crystal  case  functional  remark  result
Ir–ring bond cleavage in adsorbed Ir(cyclo[CCHCHCHCH]) on Ir(211), giving Ir* and cyclo[CCHCHCHCH]*  -  r2SCAN+rVV10//rev-vdW-DF2  the same calculation in rev-vdW-DF2 missed its lab check  Ea from the adsorbed reactant 1.43 eV
RhCl(CO)2* dissociation to Rh(CO)2* + Cl* on CO/Rh(111) with 7.9 CO species/nm²  1.01 nm² cell  RPBE//rev-vdW-DF2  an adsorbed state may be short-lived; the barrier may be too high, as the path starts above the reactants' lowest state; the layer rearranges into a higher form than its reference, and a lower one may exist  Ea from the adsorbed reactant 0.19 eV
decomposition of Si2H6* to SiH3SiH2* + H* over silicon-terminated tetragonal MoSi2(112) with preadsorbed oxygen (12.1 atoms/nm²)  1.24 nm² cell  r2SCAN+rVV10//rev-vdW-DF2  the same calculation in rev-vdW-DF2 missed its lab check on clean surfaces' barriers; the surface itself rearranges; the layer has a lower arrangement that the search missed; may include a further rebuilding of the surface  Ea from the adsorbed reactant 1.10 eV; Ea,rev (from separately adsorbed products) 1.50 eV
reaction Al(CH3)3* → Al(CH3)2* + CH3* on Al-terminated θ-CuAl2(001) precovered with 2.2 hfac per nm²  1.83 nm² cell, hfac: hexafluoroacetylacetonate  rev-vdW-DF2  this method missed its lab check on clean surfaces' barriers; the layer rearranges into a lower form than its reference; the surface itself rearranges; counts from the reactant's rearranged layer; the search may have missed a lower arrangement of the layer  Ea from the adsorbed reactant 0.55 eV
loss of one F ligand from Al(CH3CH(CH2)CH3)F2* to form Al(CH3CH(CH2)CH3)F* and F* on Al3Ta(110) with Al termination  -  rev-vdW-DF2  this method missed its lab check  Ea from the adsorbed reactant 0.75 eV; transition-state energy relative to the gas-phase reactant -1.51 eV
reaction RuCp(CO)* → Ru(CO)* + (Cp)* on Ru(10-11)  -  r2SCAN+rVV10//rev-vdW-DF2  the same calculation in rev-vdW-DF2 missed its lab check; DFT didn't follow the whole path  Ea from the adsorbed reactant 1.20 eV
CH2NH* → CH2N* + H* on Ni(111)  -  RPBE//rev-vdW-DF2  -  Ea from the adsorbed reactant 0.73 eV; transition-state energy relative to the gas-phase reactant 0.33 eV
surface reaction cyclo[CCHCHCHCH](ads) → cyclo[CCCHCHCH](ads) + H(ads) on RhAl(110) with mixed Al/Rh termination  -  optB88-vdW//rev-vdW-DF2  the same calculation in rev-vdW-DF2 missed its lab check  Ea from the adsorbed reactant 0.65 eV
splitting of chemisorbed CH3C(CH2)CH2 into adsorbed CH3C(CH)CH2 and a hydrogen adatom on Si-terminated Mo3Si(110)  -  r2SCAN+rVV10//rev-vdW-DF2  the same calculation in rev-vdW-DF2 missed its lab check  Ea from the adsorbed reactant 0.91 eV
the reaction AlClI3* → AlI3* + Cl* on Al/Co-terminated CoAl(110)  -  rev-vdW-DF2  this method missed its lab check; a lower path, on which other bonds change too, may exist; the saddle is mainly another motion than the bond's breaking  Ea from the adsorbed reactant 0.61 eV
CH3CH2CH2CH3* → CH3CH2CH2CH2* + H* on Pt(111)  -  RPBE//rev-vdW-DF2  the reactant is unbound in this method, so this means little  Ea from the adsorbed reactant 0.88 eV
the reaction SiH3N(C(CH3)(NCH(CH3)2))(CH(CH3)2)* → iPr-amd* + SiH3* on Si-terminated CoSi2(111)  iPr-amd: N,N'-diisopropylacetamidinate  rev-vdW-DF2  this method missed its lab check  Ea from the adsorbed reactant 0.79 eV; transition-state energy relative to the gas-phase reactant -0.19 eV
elementary step *Al(N(CH3)3) → *Al + *N(CH3)3 on the Al termination of RuAl(100)  -  r2SCAN+rVV10//rev-vdW-DF2  the same calculation in rev-vdW-DF2 missed its lab check; only an estimate, as no saddle converged  Ea from the adsorbed reactant 0.23 eV
the reaction SiClN(CH3)2* → N(CH3)2* + SiCl* on Si-terminated TiSi(210) (axes b < c < a)  -  RPBE//rev-vdW-DF2  the saddle has no imaginary mode on a rigid slab  Ea from the adsorbed reactant 0.93 eV
dissociation of adsorbed SiH3N(CH3)2 into adsorbed SiH2N(CH3)2 and H on CH2CHCH2-precovered Ni/Si-terminated NiSi(111) (1.7 CH2CHCH2/nm²)  1.16 nm² cell  optB88-vdW//rev-vdW-DF2  the same calculation in rev-vdW-DF2 missed its lab check on clean surfaces' barriers; an adsorbed state may be short-lived  Ea from the adsorbed reactant 0.06 eV
decomposition of surface-bound TiI to Ti* and I* on Si-terminated C54 TiSi2 (111)  -  rev-vdW-DF2  this method missed its lab check  Ea from the adsorbed reactant 0.85 eV
the reaction HCl* → Cl* + H* on Si-terminated tetragonal WSi2(112)  -  rev-vdW-DF2  this method missed its lab check  Ea from the adsorbed reactant 0.20 eV; transition-state energy relative to the gas-phase reactant -0.06 eV
OSiO* → SiO* + O* on Mo(321)  -  optB88-vdW//rev-vdW-DF2  the same calculation in rev-vdW-DF2 missed its lab check  Ea from the adsorbed reactant 0.32 eV
elementary step cyclo[CH2CH2CHCHCH]* → CpH* + H* over Cu(111)  -  RPBE//rev-vdW-DF2  -  Ea from the adsorbed reactant 0.69 eV
reaction Al(CH3)3* → Al(CH3)2* + CH3* on Al/Sc-terminated Al3Sc(111) precovered with 8.6 Cl per nm²  1.16 nm² cell  r2SCAN+rVV10//rev-vdW-DF2  the same calculation in rev-vdW-DF2 missed its lab check on clean surfaces' barriers  Ea from the adsorbed reactant 1.09 eV; transition-state energy relative to the gas-phase reactant 0.49 eV
surface reaction PF2* → PF* + F* on the Ni-terminated δ-Ni2Si(100) surface (axes b < a < c)  -  optB88-vdW//rev-vdW-DF2  the same calculation in rev-vdW-DF2 missed its lab check  Ea from the adsorbed reactant 0.93 eV
surface dissociation step CHNC(CH3)NC* + * → CNC(CH3)NC* + H* on Co/Si-terminated CoSi(100)  -  optB88-vdW//rev-vdW-DF2  the same calculation in rev-vdW-DF2 missed its lab check  Ea from the adsorbed reactant 0.80 eV
SiFCH3* → CH3* + SiF* on Si-terminated NiSi2(111)  -  optB88-vdW//rev-vdW-DF2  the same calculation in rev-vdW-DF2 missed its lab check  Ea from the adsorbed reactant 1.30 eV
reaction Hacac* → acac* + H* on Ru/Si-terminated CsCl-type RuSi(110)  Hacac: acetylacetone (enol), acac: acetylacetonate  rev-vdW-DF2  this method missed its lab check  Ea from the adsorbed reactant 0.69 eV; transition-state energy relative to the gas-phase reactant -0.20 eV